r2SCAN+rVV10 predicts that a (110)-oriented cubic Ni$_{2}$ScZr surface [No. 225] (d$_{slab}$ = 11.1 Å) has a vacuum work function of 3.7 eV. PBEsol gives a (11-20)-oriented rhombohedral N$_{2}$ScZr surface [No. 166] (d$_{slab}$ = 6.4 Å) a vacuum work function of 2.8 eV. r²SCAN predicts that the (100) surface of Nb8Ni [I4/mmm] (19.1 Å film) has a vacuum work function of 3.6 eV. r²SCAN predicts that the (11-20) surface of PtAu3 [P-6m2] (4.2 Å film) has a vacuum work function of 5.1 eV. r2SCAN+rVV10 gives a (100)-oriented tetragonal CaRuSn surface [No. 129] (d$_{slab}$ = 6.8 Å) a vacuum work function of 3.7 eV. r²SCAN predicts that a (100)-oriented tetragonal Al$_{4}$Ni$_{3}$Ti surface [No. 139] (d$_{slab}$ = 3.9 Å) has a vacuum work function of 4.3 eV. HSE12s gives the (100) surface of FeCoPt4Ni2 [I4/mmm] (7.6 Å film) (remark: doubtful) a vacuum work function of 4.7 eV. PBEsol predicts that V substituting for Mo in a sheet of WMoS4 (1 in 6) (remark: doubtful) has a vacuum work function of 5.9 eV. WC gives a (010)-oriented orthorhombic In$_{6}$La$_{5}$Y surface [No. 71] (d$_{slab}$ = 7.7 Å) a vacuum work function of 3.2 eV. PBEsol gives a (11-20)-oriented rhombohedral AlGa$_{2}$Ni$_{4}$Y surface [No. 166] (d$_{slab}$ = 8.0 Å) a vacuum work function of 4.4 eV. HSEsol predicts that the (11-20) surface of MnRh3Ga2 [P-3m1] (4.2 Å film) (remark: doubtful) has a vacuum work function of 4.7 eV. PBEsol gives a (101)-oriented tetragonal Au$_{4}$NiY$_{5}$ surface [No. 123] (d$_{slab}$ = 10.3 Å) a vacuum work function of 3.7 eV. GAM gives a (11-20) film of Ba2MgAu6Al (about 10 Å thick (on the ordered crystal's own axes)) a vacuum work function of 3.8 eV. r²SCAN predicts that the (100) surface of Ta8Sn [I4/mmm] (14.7 Å film) has a vacuum work function of 4.1 eV. r2SCAN+SOC gives a (100)-oriented tetragonal CaIrPtSi$_{2}$ surface [No. 129] (d$_{slab}$ = 6.1 Å) a vacuum work function of 4.1 eV. BEEF-vdW gives a (001)-oriented orthorhombic Ga$_{2}$In$_{2}$IrSr surface [No. 51] (d$_{slab}$ = 21.8 Å) a vacuum work function of 3.3 eV. PBEsol predicts that a (100)-oriented tetragonal AuBaSc surface [No. 129] (d$_{slab}$ = 12.0 Å) has a vacuum work function of 2.6 eV. HSE06 predicts that a (101)-oriented tetragonal Al$_{3}$CoRu$_{2}$ surface [No. 123] (d$_{slab}$ = 8.4 Å) (remark: doubtful: the cells may be in different spin or electronic states, so their differences needn't come from the stated change) has a vacuum work function of 3.7 eV. r²SCAN predicts that a (010)-oriented monoclinic AuInNiSn surface [No. 12] (d$_{slab}$ = 8.3 Å) has a vacuum work function of 4.4 eV. r²SCAN gives a (11-20)-oriented WC-type BRu surface (d$_{slab}$ = 9.9 Å) a vacuum work function of 4.3 eV. PBEsol gives the (100) surface of PdGaAl [I4mm] (8.3 Å film) a vacuum work function of 4.7 eV. r²SCAN gives a (100)-oriented tetragonal Ge$_{2}$Y$_{3}$ surface [No. 127] (d$_{slab}$ = 7.5 Å) a vacuum work function of 3.0 eV. WC predicts that a (110) film of W3GeSi5 (about 9 Å thick, with Pt for the outermost Ge) has a vacuum work function of 4.7 eV. PBEsol gives a (100)-oriented tetragonal MnPt$_{2}$Zr surface [No. 119] (d$_{slab}$ = 3.9 Å) a vacuum work function of 3.4 eV. HSE12s predicts that the (101) surface of W3RuIr2 [P4/mmm] (8.0 Å film) has a vacuum work function of 4.6 eV. N12-SX gives a slab model of the (100) surface of AgCu$_{7}$ (~7 Å thick) (remark: doubtful) a vacuum work function of 4.1 eV. PBEsol gives a (100)-oriented tetragonal AgCuHgS$_{4}$Si surface [No. 82] (d$_{slab}$ = 11.0 Å) a vacuum work function of 5.5 eV. Experiment gives VSi2 (P6222) a work function of 3.2 eV (298 K). HISS gives the (11-20) surface of C40 VSi2 [P6222] (5.3 Å film) a vacuum work function of 4.4 eV. r2SCAN+SOC predicts that the (110) surface of HfZr2TiN4 [P4mm] (11.2 Å film) has a vacuum work function of 2.2 eV. r²SCAN gives a (100)-oriented tetragonal Al$_{3}$N$_{4}$Ti surface [No. 139] (d$_{slab}$ = 4.1 Å) a vacuum work function of 2.1 eV. r2SCAN+SOC predicts that a (100)-oriented orthorhombic AgAu$_{3}$Sn$_{2}$ surface [No. 63] (d$_{slab}$ = 12.0 Å) has a vacuum work function of 4.3 eV. LDA predicts that the (001) surface of Au8In2Ge [Immm] (5.9 Å film) has a vacuum work function of 4.8 eV.